PBEsol+DMFT gives MnFe₄PdPt₂ [Pmmm] (on the lattice of MnFe4PdNi2) a long-time d-shell moment in the paramagnet (maximum over sites) of 2.352 μB and a largest instantaneous d-electron local moment of 2.945 μB. optB86b-vdW predicts that L12 AgCu3 [Pm-3m] has a heat of formation of 0.08 eV per atom. HSE06 hybrid DFT predicts that NaNCO [R3m] (+2.4% biaxial strain in the (0001) plane, other dimensions held) has a theoretical Eg^dir of 5.985 eV. r2SCAN+D3(BJ) predicts that Hf₂Ti₂SnS₁₀ [C2/m] (at 6 GPa) has a theoretical Eg^dir of 0.435 eV. r2SCAN meta-GGA gives K₂MnFCl₄ [P4/mmm] a heat of formation of -2.09 eV per atom. revM11 predicts that rhombohedral double perovskite Ba₂BiTaO₆ has an energy at which optical absorption first reaches 10 per micrometre of 9.007 eV, a reflectivity at 589 nm of 8.914 %, a real refractive index (589 nm) of 1.851, an extinction coefficient k at 589 nm of 0.000, a real refractive index (193 nm) of 2.020 and an extinction coefficient k at 193 nm of 0.000. HSE06 hybrid DFT predicts that Hf₂N₂Se [P6₃/mmc] has a theoretical VBM–CBM gap of 1.44 eV. r2SCAN meta-GGA gives Co₄Pd₃Cu [Immm] a volume of 12.7 Å³ per atom.